1. TlBaPb2Cl8 (space group Pmmm, orthorhombic): r2SCAN+rVV10 nearest neighbours (Tl–Cl) 2.95 Å, nearest neighbours (Pb–Cl) 2.97 Å, nearest neighbours (Ba–Cl) 3.11 Å
2. FePt2Cu2 (space group C2/m): r2SCAN nearest neighbours (Fe–Pt) 2.58 Å, nearest neighbours (Cu–Cu) 2.60 Å
3. magnesium niobate (space group C2/m, monoclinic): r2SCAN nearest neighbours (Nb–O) 1.80 Å, nearest neighbours (Mg–O) 2.02 Å
4. CsAlThSe4 (space group P21/m): r2SCAN+rVV10 nearest neighbours (Al–Se) 2.34 Å, nearest neighbours (Th–Se) 2.91 Å, nearest neighbours (Cs–Se) 3.48 Å
5. B2 YAu (space group Pm-3m, cubic): r2SCAN nearest neighbours (Y–Au) 3.10 Å
6. Ag2PbGeF8 (space group P2/m): r2SCAN nearest neighbours (Ge–F) 1.79 Å, nearest neighbours (Ag–F) 2.36 Å, nearest neighbours (Pb–F) 2.48 Å
7. Zr3Ru2Au (space group P4/mmm, tetragonal): r2SCAN nearest neighbours (Zr–Ru) 2.82 Å, nearest neighbours (Zr–Au) 2.98 Å
8. Cs2MgZn2Se4 (space group C2/m): r2SCAN+rVV10 nearest neighbours (Zn–Se) 2.40 Å, nearest neighbours (Mg–Se) 2.73 Å, nearest neighbours (Cs–Se) 3.61 Å
9. La2Mg3Ni2Ga (space group Cm): r2SCAN nearest neighbours (La–Ni) 2.55 Å, nearest neighbours (Ni–Ga) 2.57 Å, nearest neighbours (Mg–Ni) 2.60 Å
10. NdPd2Ge2 (space group I4/mmm, tetragonal): r2SCAN nearest neighbours (Ge–Ge) 2.48 Å, nearest neighbours (Pd–Ge) 2.52 Å, nearest neighbours (Nd–Ge) 3.29 Å
11. potassium dicyanamide (space group P21/c, monoclinic): r2SCAN nearest neighbours (C–N) 1.17 Å, nearest neighbours (K–N) 2.76 Å
12. Fe4Pd5Pt (space group P4/mmm): r2SCAN nearest neighbours (Fe–Pd) 2.64 Å, nearest neighbours (Pt–Pt) 2.72 Å